Calculated properties

Calculations on the band of the bend of SiH bonded to two Si (mixed with the bend of H bonded to two Si; the lower in wavenumber of 2 such; one mode per cell) at the reacting site after the step H* + H* → H2(g) (with both atoms from the first of two neighbouring top atoms that aren't dimerised (SiH-H and SiH-H); each site atom also has an outer H) on H-covered Si(001)-2×1 (2.4 nm² cell) with PBEsol (remark: the product may have lower forms) yield a harmonic frequency of 493 1/cm.